Calculated properties

With r2SCAN-L, we obtain for an Al dopant on a Si site (Al_Si) in epsilon-FeSi-type NiSi (sublattice concentration 1/16) (remark: doubtful: the average over energy may be far from the value at the Fermi level itself, and can even change the other way) a density of states within about 0.4 eV of the Fermi level of 0.330 states/eV per atom.
Calculations on Nb substituting for Al in hcp Al in P63/mmc (3.12% Nb) with BEEF-vdW (remark: doubtful: the k-mesh, or the interpolation on it, may be too coarse) yield a density of states within about 0.4 eV of the Fermi level of 0.386 states/eV per atom.
With AM05, we obtain for a Cd dopant on an Al site (Cd_Al) in AlPd2Y in P63/mmc (sublattice concentration 1/8) a density of states within about 0.4 eV of the Fermi level of 0.544 states/eV per atom.
Calculations on a Zn dopant on an Al site (Zn_Al) in Al2TaTi in P4/mmm (sublattice concentration 1/16) with r2SCAN+SOC yield a density of states within about 0.4 eV of the Fermi level of 0.569 states/eV per atom.
Calculations on a Mn dopant on a Nb site (Mn_Nb) in Nb2C in P-3m1 (sublattice concentration 1/18) with BLYP yield a density of states within about 0.4 eV of the Fermi level of 0.530 states/eV per atom, a spin polarisation near the Fermi level of -0.79 % and a largest spin moment on one atom of 2.409 μB.
With r2SCAN, we obtain for a neutral Pd-on-Fe antisite defect (Pd_Fe) in Pd7Fe in Fm-3m (simulation box of 32 atoms) a density of states within about 0.4 eV of the Fermi level of 1.023 states/eV per atom, a spin polarisation near the Fermi level of -43.87 %, a net spin moment of the cell of 22.02 μB and a largest spin moment on one atom of 3.642 μB.
Calculations on a neutral La interstitial (La_i) in InAg2La5 in I4/mcm (simulation box of 32 atoms) with LDA yield a density of states within about 0.4 eV of the Fermi level of 1.197 states/eV per atom.
Calculations on an Ag dopant on a Pt site (Ag_Pt) (next to 3 Al and 6 Hf) in AlPtHf in P-62m (sublattice concentration 1/9) with PBEsol yield a density of states within about 0.4 eV of the Fermi level of 0.389 states/eV per atom.
With HSE06, we obtain for a Sb dopant on a Si site (Sb_Si) in Al3SrSi in I4mm (sublattice concentration 1/5) a density of states within about 0.4 eV of the Fermi level of 0.346 states/eV per atom.
Calculations on a neutral Hf-on-Zr antisite defect (Hf_Zr) (site 2 of 2) in TaZr2HfSe8 in P2/m (simulation box of 24 atoms) with MS0 yield a density of states within about 0.4 eV of the Fermi level of 0.293 states/eV per atom.
With LDA, we obtain for a F dopant on a S site (F_S) (next to 6 Hf) in ZrHfCS in P-6m2 (sublattice concentration 1/8) a density of states within about 0.4 eV of the Fermi level of 0.292 states/eV per atom.
With HSE06, we obtain for TiZrN in C2/m a density of states within about 0.4 eV of the Fermi level of 0.493 states/eV per atom.